Computed values

[r2SCAN] Co₅MnPt₄(201̄) surface (space group #5): surface energy = 2.0 J/m2
[r2SCAN] Ni₃Pd₃Ta₂ (space group #99): magnetic moment = 0.0 Bohr magnetons per atom
[RPBE] ZrGe (space group Cmcm), (010) surface: RPBE molecular adsorption energy of H₂O = -0.39 eV
[r2SCAN] Ga₃La₃O₁₂Y₂ (space group #230): density = 5.85 g cm⁻³, energy above the lowest-energy combination of other phases = -13 meV/atom, cohesive energy (E_coh) = 6.34 eV per atom